First-principles data

r²SCAN+rVV10 gives C16H28Co2N2O22P4 (space group #2) a nearest neighbours (Co–O) of 1.98 Å.

r²SCAN+U predicts that Bi2Ga2Cr2O9 (space group Pbam) has an electrons per atom (filled shells, Ga 4p) of 0.8, a band centre from the valence band top (filled shells, Ga 4p) of -4.47 eV, an electrons per atom (filled shells, Cr 3d) of 4.1, a band centre from the valence band top (filled shells, Cr 3d) of -2.27 eV, an electrons per atom (filled shells, O 2p) of 5.0 and a band centre from the valence band top (filled shells, O 2p) of -3.51 eV.

DFT (r2SCAN) predicts that Sr7Ir4O19 (space group #2) has a mean electron effective mass of 26.00 electron masses.

DFT (r2SCAN) predicts that La2Au3Ga2 (space group #63) has an electrons per atom (filled shells, La 5d) of 2.2, a band centre from the Fermi level (filled shells, La 5d) of -2.74 eV, an electrons per atom (filled shells, La 4f) of 0.2, a band centre from the Fermi level (filled shells, La 4f) of -2.26 eV, an electrons per atom (filled shells, Au 5d) of 9.5 and a band centre from the Fermi level (filled shells, Au 5d) of -5.19 eV.

DFT (r2SCAN) predicts that La2Au4Zn3Ga (space group #115) has a resistivity times mean free path along worst axis of 28.3 ×10⁻¹⁶ Ω m².

DFT (r2SCAN) gives MnAu6Sn (space group #12) a sizes of spin moments (with spin-orbit coupling, Mn) of 4.33 μB and a net spin moment (with spin-orbit coupling) of 4.43 μB per formula unit.

hybrid DFT (HSE06) predicts that CaNiPdO4 (space group #74) has a computed band gap of 1.8 eV.

DFT (r2SCAN) predicts that AgSe3 (space group I4/mmm) has a field gradient Vzz (Ag) of 4.52 ×10²¹ V/m² and a field gradient's asymmetry (Ag) of 0.00.

DFT (r2SCAN) predicts that BaAuAlGe2 (space group I4mm) has a resistivity times mean free path along worst axis of 23.7 ×10⁻¹⁶ Ω m².

DFT (r2SCAN) gives PbAcTaO6 (space group P-31c) a volume of 16 Å³ per atom.

r²SCAN+rVV10 gives TlZnInBr4 (space group #11) an electrons per atom (filled shells, Tl 6s) of 2.0, a band centre from the valence band top (filled shells, Tl 6s) of -3.81 eV, an electrons per atom (filled shells, Tl 6p) of 0.8, an electrons per atom (filled shells, Zn 3d) of 10, a band centre from the valence band top (filled shells, Zn 3d) of -6.14 eV and an electrons per atom (filled shells, In 5s) of 2.0.

r²SCAN+rVV10 predicts that CsYBe2Br8 (space group R-3) has an energy above hull of 30 meV/atom, a cohesive energy of 3.69 eV/atom and a density of 4.10 g/cm³.

DFT (r2SCAN) gives HfZr2Mn9 (space group #156) a mean Bader charge (Hf) of 1.15 e, a mean Bader charge (Zr) of 1.23 e and a mean Bader charge (Mn) of -0.40 e.

DFT (r2SCAN) predicts that bcc Sr has a shear modulus of 4.5 GPa, a Young's modulus of 12.0 GPa, a Poisson ratio of 0.33, a density of 2.61 g/cm³, a hydrostatic bulk modulus of 12.0 GPa and a universal anisotropy index of 13. Experiment gives it a density of 2.52 g/cm³ (γ, bcc, high-temperature phase, actual measurement temperature unclear). Experiment gives Sr (Fm-3m) a Young's modulus of 15.6 GPa and a bulk modulus of 11.6 GPa (300 K). Experiment gives Sr (fcc, Fm-3m) a Poisson's ratio of 0.28 (polycrystal). Experiment gives Sr (α (A1), Fm-3m) a shear modulus of 6.03 GPa (298 K).

r²SCAN + spin-orbit coupling gives Ti3CoPd2 (space group #123) an orbital moments (spins along c, Co) of 0.041 μB, an orbital moments (spins along c, Pd) of 0.001 μB, an orbital moments (spins along a, Co) of 0.042 μB and an orbital moments (spins along a, Pd) of -0.002 μB.

DFT (r2SCAN) gives LaNiRhAl2 (space group #129) a mean Bader charge (La) of 1.50 e, a mean Bader charge (Ni) of -2.26 e, a mean Bader charge (Rh) of -1.89 e and a mean Bader charge (Al) of 1.32 e.

hybrid DFT (HSE06) gives YbPt(CO3)2 (space group #2) a computed least direct gap of 0.99 eV.

DFT (r2SCAN) gives Y2FeIr4B4 (space group Fmmm) an interband ε2 (3 eV) of 14 and an interband ε2 (5 eV) of 8.8.

DFT (r2SCAN) gives Sc6Ga2CO (space group #123) an interband ε2 (3 eV) of 13 and an interband ε2 (5 eV) of 9.3.

DFT (r2SCAN) predicts that CaNbF6 (space group C2/m) has an electron density of states mass of 5.1 m_e, an effective density of conduction states at 300 K of 2.9e+20 per cm³, a distance to the next conduction band of its spin of 0.00 eV, a distance to the conduction bottom of the other spin of 0.45 eV, a hole mass of 25 m_e and a hole density of states mass of 21 m_e.

r²SCAN+rVV10 gives CH10AlFN2O6P2 (space group #63) a field gradient Vzz (F) of 9.67 ×10²¹ V/m² and a field gradient's asymmetry (F) of 0.28.

r²SCAN+U gives CsK2Mo3F12 (space group R-3m) an effective density of valence states at 300 K of 4.6e+20 per cm³, a distance to the next valence band of its spin of 0.15 eV and a distance to the valence top of the other spin of 0.23 eV.

DFT (r2SCAN) predicts that Y5Mg4Cu (space group P4/mmm) has a net magnetic moment of 0.1 μB per atom.

r²SCAN + spin-orbit coupling predicts that W3MoTe2Se6 (space group P3m1) has a valence spin splitting of 400 meV and a conduction spin splitting of 20 meV.